Computed values

We ran DFT-PBEsol on α-cristobalite GeO2 (space group P41212) (+3.6% shear strain between [100] and [001]) and found that its calculated band gap is 3.4 eV. In the lab, unstrained GeO2 (rutile, P42/mnm) shows an optical gap of 5.35 eV (direct-allowed transition). When Pd5SnAs2 (space group Immm) is calculated with optB86b-vdW, the density of states within about 0.2 eV of the Fermi level is 0.502 states/eV per atom.